Computed values

According to r2SCAN, cubic Ag3AsSe4 (P-43m, No. 215) has a G of 10 GPa and a Young modulus of 29 GPa.

According to HSE06, tetragonal Ag2MgSnS4 (I-42m, No. 121) has a calculated minimum direct band gap of 1.65 eV and a calculated Eg^SOC of 1.63 eV.